{"compound": "strontium zinc silicide (SrZn3Si)", "space_group": "I4mm, #107", "method": "HSE", "G_VRH [GPa]": 44.36, "isotropic Young's modulus in the Voigt–Reuss–Hill (VRH) scheme [GPa]": 106.8, "second-order elastic constant C11 [GPa]": 125.8, "second-order elastic constant C12 [GPa]": 15.44, "second-order elastic constant C13 [GPa]": 38.69, "second-order elastic constant C33 [GPa]": 102.4}
{"compound": "AgCd2AlS4", "space_group": "I-42m", "method": "GGA-PBEsol", "G_VRH [GPa]": 19.33, "isotropic Young's modulus in the Voigt–Reuss–Hill (VRH) scheme [GPa]": 52.90, "second-order elastic constant C11 [GPa]": 83.74, "second-order elastic constant C12 [GPa]": 59.61, "second-order elastic constant C13 [GPa]": 59.15}
{"compound": "In2Al2AsSb3", "space_group": "Pmm2", "method": "PET-OMat-S (machine-learned potential)", "G_VRH [GPa]": 23.82, "isotropic Young's modulus in the Voigt–Reuss–Hill (VRH) scheme [GPa]": 60.80, "Poisson's ratio (Voigt–Reuss–Hill average)": 0.276, "calculated Vickers hardness (empirical relation) [GPa]": 3.597, "polycrystalline longitudinal elastic wave velocity vl [km/s]": 4.011, "polycrystalline transverse sound velocity [km/s]": 2.231}
{"compound": "CoNi2Pt3Cu6", "space_group": "C2/m", "method": "EAM (force field)", "G_VRH [GPa]": 49.57, "isotropic Young's modulus in the Voigt–Reuss–Hill (VRH) scheme [GPa]": 134.3, "highest zone-center phonon frequency of the computed cell [cm^-1]": 283.4, "CoPtCu2–NiPtCu2 mixing energy (R-3m endmembers as reference) [meV/atom]": 0.115, "Poisson's ratio (Voigt–Reuss–Hill average)": 0.355, "polycrystalline longitudinal elastic wave velocity vl [km/s]": 4.109}
{"compound": "intermetallic NiPd2Zn", "space_group": "Fm-3m, #225", "method": "PET-OMat-S (machine-learned potential)", "G_VRH [GPa]": 36.47, "isotropic Young's modulus in the Voigt–Reuss–Hill (VRH) scheme [GPa]": 101.6, "second-order elastic constant C11 [GPa]": 164.4, "second-order elastic constant C12 [GPa]": 153.5, "second-order elastic constant C44 [GPa]": 96.88, "Poisson's ratio (Voigt–Reuss–Hill average)": 0.392}
{"compound": "intermetallic HfPt2Cu", "space_group": "I4/mmm, #139", "method": "SevenNet-0 (machine-learned potential)", "G_VRH [GPa]": 40.18, "isotropic Young's modulus in the Voigt–Reuss–Hill (VRH) scheme [GPa]": 113.5, "second-order elastic constant C11 [GPa]": 245.5, "second-order elastic constant C12 [GPa]": 212.7, "second-order elastic constant C13 [GPa]": 180.2, "second-order elastic constant C33 [GPa]": 305.1}
{"compound": "Cs2RbNbSe3Te", "space_group": "Cm, #8", "method": "MACE-MPA-0 (machine-learned potential)", "G_VRH [GPa]": 4.58, "isotropic Young's modulus in the Voigt–Reuss–Hill (VRH) scheme [GPa]": 12.28, "highest zone-center phonon frequency of the computed cell [cm^-1]": 296.4, "Rb3NbSe3Te–Cs3NbSe3Te mixing energy (R3m endmembers as reference) [meV/atom]": -0.014, "Poisson's ratio (Voigt–Reuss–Hill average)": 0.340, "polycrystalline longitudinal elastic wave velocity vl [km/s]": 2.184}
{"compound": "TiTa2V3C3", "space_group": "P3m1", "method": "PET-OMat-S (machine-learned potential)", "G_VRH [GPa]": 80.19, "isotropic Young's modulus in the Voigt–Reuss–Hill (VRH) scheme [GPa]": 212.9, "second-order elastic constant C11 [GPa]": 389.4, "second-order elastic constant C12 [GPa]": 118.4, "second-order elastic constant C13 [GPa]": 115.0, "second-order elastic constant C33 [GPa]": 373.1}
{"compound": "intermetallic AuInSn", "space_group": "P4_2/mmc, #131", "method": "PET-MAD-S 1.6 (machine-learned potential)", "G_VRH [GPa]": 10.55, "isotropic Young's modulus in the Voigt–Reuss–Hill (VRH) scheme [GPa]": 30.00, "second-order elastic constant C11 [GPa]": 74.93, "second-order elastic constant C12 [GPa]": 62.58, "second-order elastic constant C13 [GPa]": 53.32, "second-order elastic constant C33 [GPa]": 86.09}
{"compound": "intermetallic TaNi6Tl", "space_group": "P4/mmm, #123", "method": "MACE-MPA-0 (machine-learned potential)", "G_VRH [GPa]": 82.13, "isotropic Young's modulus in the Voigt–Reuss–Hill (VRH) scheme [GPa]": 212.2, "second-order elastic constant C11 [GPa]": 273.3, "second-order elastic constant C12 [GPa]": 140.9, "second-order elastic constant C13 [GPa]": 123.9, "second-order elastic constant C33 [GPa]": 218.9}
{"compound": "ordered PrZnAl2Si0.5Ge0.5", "space_group": "Amm2, #38", "method": "PET-OMat-S (machine-learned potential)", "G_VRH [GPa]": 26.97, "isotropic Young's modulus in the Voigt–Reuss–Hill (VRH) scheme [GPa]": 72.25, "Poisson's ratio (Voigt–Reuss–Hill average)": 0.340, "polycrystalline longitudinal elastic wave velocity vl [km/s]": 4.579, "polycrystalline transverse sound velocity [km/s]": 2.257, "θD from elastic constants [K]": 280.4}
{"compound": "Zn2TiGeO6", "space_group": "R3, #146", "method": "rigid-ion Morse (force field)", "G_VRH [GPa]": 113.8, "isotropic Young's modulus in the Voigt–Reuss–Hill (VRH) scheme [GPa]": 290.9, "highest zone-center phonon frequency of the computed cell [cm^-1]": 853.9, "ZnTiO3–ZnGeO3 mixing energy (R3c endmembers as reference) [meV/atom]": 1.979, "Poisson's ratio (Voigt–Reuss–Hill average)": 0.279, "polycrystalline longitudinal elastic wave velocity vl [km/s]": 7.928}